Calculated properties

32 nm of Si with 4×10²⁰ cm⁻³ P on 5×10¹⁷ cm⁻³ In, after 0.001 s at 1188 °C by our DFT code (PBEsol) -> sheet resistance R$_{s}$ 161 Ω/sq, electrically active surface concentration 31.9 10¹⁹ cm⁻³
28.5 nm P-doped Si (3.1×10¹⁹ cm⁻³) on B-doped Si (2×10¹⁷ cm⁻³), annealed at 1250 °C for 0.028 s by VASP (r²SCAN) with the Fermi model -> sheet resistance R$_{s}$ 825 Ω/sq, electrically active surface concentration 3.05 10¹⁹ cm⁻³
34 nm As-doped Si (4×10²⁰ cm⁻³) on B-doped Si (1×10¹⁸ cm⁻³) after annealing at 1250 °C for 0.01 s with 3 times the interstitial concentration by our DFT code (PBEsol) -> sheet resistance R$_{s}$ 161 Ω/sq, electrically active surface concentration 25.4 10¹⁹ cm⁻³